According to LAK, aluminum replacing silicon (Al_Si) (site 3 of 4) in ordered Si0.5Ge0.5 in P1 (1 out of 16) has a calculated energy gap between occupied and unoccupied states of 0.000 eV.
According to PET-OMat-S (machine-learned potential), gallium aluminum phosphide (Ga2AlP3) in Imm2 has a formation energy per atom of -0.49 eV atom⁻¹.
At the r2SCAN+rVV10 level, a (110) slab of CoRu intermetallic in P4/mmm (film 7.2 angstroms in thickness) shows a DOS within ~0.2 eV of EF of 1.214 states/eV per atom and a spin polarization P close to the Fermi level of -4.59 %.
According to GGA-PBE, a (110) slab of RuNiAl2 intermetallic in P4/mmm (film 10.5 angstroms in thickness) (remark: doubtful: it includes the strain energy of another functional's geometry) has an E_surf of 1.92 J m⁻².
At the GGA-PBEsol level, the (010) surface of Mg2SnS3 in Immm (11.0 Å film) shows a calculated energy gap of 1.69 eV.
According to rigid-ion Morse (force field), ZnZrO3 in R3c (remark: without LO-TO splitting) has a highest Γ-point phonon frequency of 866 cm^-1.
At the GGA-PBE level, a (100) slab of t-ZrO2 (film 5.4 angstroms in thickness) (remark: doubtful: it includes the strain energy of another functional's geometry) shows an E_surf of 1.54 J m⁻². Measurements on ZrO2 (tetragonal, P42/nmc) find a mean surface energy of 0.9 J/m² (powder, nanostructure, surface enthalpy, nanocrystalline, area from XRD crystallite size, oxide melt solution calorimetry).
At the GGA-PBE level, InGa2Al2As5 in Cm shows a cell length a of 13.66 Å, a unit-cell edge length b of 4.123 Å, a c-axis length of 10.11 Å, a D_calc of 4.574 g/cm³, a mean distance to the closest neighbouring atom of 2.500 Å and a lattice parameter β (conventional cell) of 119.4 degrees.